- monoclinic Te<sub>6</sub>O<sub>11</sub>Cl<sub>2</sub> (space group P2<sub>1</sub>, #4): HISS computed HISS band gap 4.70 eV, computed difference between the lowest direct and fundamental band gaps (E<sub>dir</sub> − E<sub>g</sub>) in HISS 0.04 eV
- orthorhombic InS: HISS computed HISS band gap 2.15 eV, computed difference between the lowest direct and fundamental band gaps (E<sub>dir</sub> − E<sub>g</sub>) in HISS 0.64 eV [experimental value: band gap = 2.07 eV (orthorhombic, 4.2 K)]
- monoclinic PON (space group C2, #5): HISS computed HISS band gap 7.82 eV, computed difference between the lowest direct and fundamental band gaps (E<sub>dir</sub> − E<sub>g</sub>) in HISS 0.25 eV
- orthorhombic Sr<sub>2</sub>Hf(CN<sub>2</sub>)<sub>4</sub> (space group Pmna, #53): HISS computed HISS band gap 4.58 eV, computed difference between the lowest direct and fundamental band gaps (E<sub>dir</sub> − E<sub>g</sub>) in HISS 0.09 eV
- ilmenite CdSnO<sub>3</sub>: HISS computed HISS band gap 3.81 eV, computed difference between the lowest direct and fundamental band gaps (E<sub>dir</sub> − E<sub>g</sub>) in HISS 0.06 eV [experimental value: band gap = 3.07 eV (ilmenite)]
- orthorhombic Na<sub>2</sub>ZnTe<sub>2</sub> (space group Ibam, #72): HISS computed HISS band gap 2.63 eV, computed difference between the lowest direct and fundamental band gaps (E<sub>dir</sub> − E<sub>g</sub>) in HISS 0.54 eV
- monoclinic K<sub>5</sub>Br<sub>7</sub> (space group C2/m, #12): HISS computed HISS band gap 3.78 eV, computed difference between the lowest direct and fundamental band gaps (E<sub>dir</sub> − E<sub>g</sub>) in HISS 0.07 eV
- tetragonal AgInSe<sub>2</sub>: HISS computed HISS band gap 1.32 eV, computed difference between the lowest direct and fundamental band gaps (E<sub>dir</sub> − E<sub>g</sub>) in HISS 0.00 eV [experimental value: band gap = 1.24 eV (chalcopyrite)]
- monoclinic RbSeO<sub>2</sub>F (space group Cm, #8): HISS computed HISS band gap 4.53 eV, computed difference between the lowest direct and fundamental band gaps (E<sub>dir</sub> − E<sub>g</sub>) in HISS 0.00 eV